Computed values

[HSE06+D3(BJ)] regular Sn-Al bond with added F near the interface of amorphous Al2O3 on SnO(001), 0.7 Å from interface 1 on the SnO side (remark: one site in one model; the passivant doesn't stay bonded at the defect; not checked against measurements): binding energy of F relative to an interstitial F 5.5 Å into the SnO, E_F at the VBM of SnO (positive = bound) = 0.88 eV, binding energy (bound if positive) versus interstitial F at a depth of 5.5 Å in SnO, Fermi energy at mid-gap of SnO = 1.12 eV, energy to release F into an interstitial site 5.5 Å into SnO, Fermi level at the SnO conduction-band minimum = 1.23 eV